formula; symmetry; method; result
In4PdMg5; P4/mmm; r2SCAN; "principal EFG component V_zz at the Pd site 3.80 ×10²¹ V/m²; Pd quadrupolar asymmetry parameter η_Q 0.00; unsigned quadrupole coupling constant (QCC) of Pd 60.7 MHz; highest nuclear quadrupole resonance frequency of palladium 18.2 MHz"
Sc2WRh9; P4/mmm; r2SCAN; "absorption cross section per unit volume of a small sphere in water from 400 to 700 nm 9.9 μm²/μm³; absorption cross section per unit volume of a small sphere in water from 700 to 1350 nm 2.9 μm²/μm³"